Calculated properties

formula, symmetry, case, theory, remark, ²⁷Al quadrupolar coupling constant [MHz], Voronoi spin population of the atom [electrons]
wurtzite AlN, P63mc, "Ti on Al's site next to Zr on Al's site, charge -1, spin 1/2, about Cs symmetry, nucleus: Al with 4 N at 1.80 to 1.91 Å, 3.19 Å from the atom with the most spin, mean of 2 alike", PBEsol on HSE06 geometries, the ground state is unsure, -4.49, 0.008